Simulation summary

Within PET-MAD-S 1.6 (machine-learned potential), CaO₂ (Cmcm) is found to have an energy difference ΔE with respect to the Immm phase of 46.85 meV/atom.